DFT results

gallium nitride, H(i)–B(Ga) complex, charge +1, Cs symmetry, local vibrational mode: the 10th highest of 13, mostly of atoms other than the defect's H and B, in a phonon gap
functional: r2SCAN
share of the mode's kinetic energy (on an N 1.52 Å from the defect's B, the highest in share of 3 such): 0.47
share of the mode's kinetic energy (on an N 1.52 Å from the defect's B, the 2nd highest in share of 3 such): 0.23
share of the mode's kinetic energy (on an N 1.01 Å from the defect's H): 0.10
share of the mode's kinetic energy (on an N 1.52 Å from the defect's B, the 3rd highest in share of 3 such): 0.04

dissociation of adsorbed SiHCH3 into adsorbed CH3 and SiH on the Si-terminated TaSi2(10-12) surface
functional: harmonic transition-state theory on rev-vdW-DF2
remark: this method missed its lab check on barriers
log10 of the backward rate constant in s⁻¹ (300 °C, per site at unit coverages): 2.6

SiC (F-43m), interstitial Na at the intrinsic stacking fault on (111), charge +1, relative to its lowest site in the bulk on the polar fault's lower-energy side
functional: PBEsol on rescaled r²SCAN geometries (VASP)
remark: not checked against measurements; uncertain by about 0.01 eV from the potential step across the fault
site energy (1.2 Å from the fault's middle towards the cation face, beside 3 C and 3 Si): -1.249 eV

gas-phase dissociative ionization e⁻ + BMe(OMe)2 → BMe(OMe) + OCH3⁺ (rearranged) + 2 e⁻
functional: r²SCAN-D4//ωB97X-D3(BJ)
remark: not checked against measurements
thermochemical threshold energy at 0 K: 12.83 eV